Computed values

Crystal; Symmetry; Case; Functional; Remark; Result
rhombohedral Al5Mo; R-3c; Mo-on-Al antisite, 12-fold Wyckoff position with 3. symmetry; r2SCAN + dilute-defect thermodynamics; not checked against measurements; "effective defect formation energy E_f,eff from the local Arrhenius slope of concentration at 300 °C, stoichiometric compound 2.37 eV; apparent defect formation energy at 300 °C, 0.2 at.% excess Al 3.30 eV; apparent defect formation energy at 300 °C, 0.2 at.% excess Mo -0.02 eV"
monolayer GeS (SnS type); -; at +4% strain along the armchair axis with the other axis held, uniform polarization reversal at fixed lattice; r2SCAN+rVV10; not checked against measurements; energy barrier for polarization reversal 740.91 meV per 4-atom cell
O-site vacancy at the (100)-plane 180° domain wall in Pca2₁ orthorhombic HfO2; -; tetragonal order retained and polar layers in registry across the DW, defect charge 0, site (0.25, 0.25, 0.25) of the nonpolar reference cell, O site coordination 4, 1 defect/51 Å² of DW, DW propagation by intra-tetrahedral O displacement; r2SCAN+rVV10; "not checked against measurements; the fixed cell favours places midway through a step; depends on the cell's width"; "ΔE‡ of the domain-wall step through the defect, easier direction 0.271 eV; activation energy of the single wall step that crosses the defect, taken in the harder direction 0.308 eV; overall migration barrier of the domain wall past the defect in the easier direction 0.360 eV; highest overall energy barrier for domain-wall motion past the defect in the harder direction 0.408 eV"
Gd-for-Hf substitution at the (010)-plane 180° ferroelectric domain wall in o-phase (Pca2_1) HfO2; -; Pbca-like wall, tetragonal mode reversed, polar layers in registry, charge state -1, defect at (0, 0, 0) in the nonpolar parent cell, one defect per 53 Å² of wall, wall motion with O passing through the cation plane; r2SCAN on r2SCAN+rVV10 geometries; not checked against measurements; barrier to domain-wall motion in the defect-free reference, same wall area 0.856 eV